Simulation summary

We ran DD-PBE0 on a single H substituting for one O in amorphous In–Zn oxide of composition In:Zn = 5:1 (mean across sites, E_F at CBM, reservoirs ½O2 and ½H2) (remark: a learned potential made the glass; not checked against measurements; some of its traps are shallow in r2SCAN, and may ionise in a larger cell) and found that its defect formation energy, q = -1 is 4.37 eV.

We ran optB88-vdW//rev-vdW-DF2 on cyclo[C(CH2)CCHCHCH] adsorbed on Si-terminated ZrSi2(021) (axes c < a < b) (remark: the same calculation in rev-vdW-DF2 missed its lab check) and found that its formation energy (reference species: CH4(g), H2(g)) is 5.58 eV.